DFT results

## low-density amorphous InGaZnO₄ (4.75 g/cm³), In atom (bonded to 4 O and 1 H; to 4 O without the defect; 2.12 Å from the defect) at interstitial H (charge -1; as H on metal; nearest metals Zn at 1.7 Å, In at 2.1 Å, Zn at 2.9 Å, In at 2.9 Å and Ga at 3.3 Å)
LAK on r²SCAN geometries results
remark: such values missed their lab check, which had only other elements; a learned potential made the glass; usually not the lowest form at this charge
¹¹⁵In nuclear quadrupole coupling constant (C_Q): -256 MHz